Calculated properties

| formula | symmetry | system | method | remark | result |
|---|---|---|---|---|---|
| Ti₅Si₃ (pentatitanium trisilicide) | #193 | helium diffusing interstitially, at the top of the highest barrier on the 3D diffusion pathway, 1 Ti and 2 Si neighboring He | r²SCAN | - | He Bader charge -0.20 e; helium atomic volume V from Bader partitioning 4.0 Å³ |
| an extra He atom in amorphous WSi2 | - | in one cell, at the highest saddle of the easiest endless path, with nearby atoms Si 1.68, Si 2.10, W 2.92 Å away | r²SCAN | a learned potential made the glass | net Bader charge of the helium atom -0.15 e; approximate volume change per added He atom 13.1 Å³; largest displacement of any host atom (here Si) 0.60 Å |
| Ti2N | P42/mnm | He migration by the interstitial mechanism, at the highest saddle for diffusion along [001], He next to 4 Ti and 1 N | r²SCAN | - | He Bader charge -0.18 e; helium atomic volume V from Bader partitioning 4.8 Å³ |
| Ni₂Si (dinickel silicide) | #62 | He trapped at a vacancy of Ni, most stable Ni vacancy site, He with 5 Si and 8 Ni neighbors | r²SCAN | - | He Bader charge -0.11 e; helium atomic volume V from Bader partitioning 4.8 Å³ |
| GeSe glass | - | one He atom, lowest-energy interstitial site of one cell, centre 2.96 Å from the nearest pristine host atom, shortest contact with the host He···Se 3.08 Å, static configuration | r²SCAN+rVV10 | a learned potential made the glass | net Bader charge of the helium atom -0.03 e; largest single-atom displacement of the glass network 0.20 Å; deformation energy of the glass 0.02 eV |
| W (tungsten) | #223 | helium diffusing interstitially, rate-limiting transition state for 3D diffusion, He adjacent to 5 W | r²SCAN | - | He Bader charge -0.20 e; helium atomic volume V from Bader partitioning 3.4 Å³ |
| amorphous SiO_x (x = 1.5) in a supercell of composition Si₄₄O₆₆ | - | one He atom, at one cell's bottleneck, in a ring of 8 Si and 7 O atoms, centred 1.93 Å from the nearest atom of the undisturbed glass, closest contact He to O 2.25 Å, at the transition state | r²SCAN+rVV10 | the glass is a bond-switching model | net Bader charge of the helium atom -0.02 e; largest single-atom displacement of the glass network 0.34 Å; deformation energy of the glass 0.17 eV |